Simulation summary

At the r2SCAN+rVV10 level, the reaction Si-O-H* + HfCl4 → Si-O-HfCl3* + HCl (next cycle's ligand exchange; following O-H* + SiCl4 → O-SiCl3* + HCl and then O-SiCl3* + H2O → O-SiCl2(OH)* + HCl and then O-SiCl2(OH)* + H2O → O-SiCl(OH)2* + HCl and then O-SiCl(OH)2* + H2O → O-Si(OH)3* + HCl; the grafted Si is bonded to one O of the surface) on α-cristobalite SiO2(101) with 4.9 Q3 silanols (single Si-OH) per nm² (1.63 nm² surface cell) shows a Bader charge on the reacting O atom in the transition state of -1.49 e, a Bader charge on the reacting H atom in the transition state of 0.44 e, a Bader charge on the reacting Hf atom in the transition state of 2.55 e and a Bader charge on the reacting Cl atom in the transition state of -0.46 e.